Simulation summary

| crystal | case | theory | remark | stable charge state q at EF = EV (amorphous Y2O3) [e] | stable charge q with the Fermi energy at the amorphous Y2O3 conduction-band edge [e] |
|---|---|---|---|---|---|
| interstitial H near the a-Y2O3/a-SiO2 interface | host a-Y2O3, depth from interface 1: 3.8 Å, bonded neighbors: 1 O at q = +2, 3 Y at q = -1 | r²SCAN | one site in one model; shallow levels aren't counted; includes a wider rearrangement of the stack; a charge may be bound only by the small cell; its depth differs with its charge | 2 | -1 |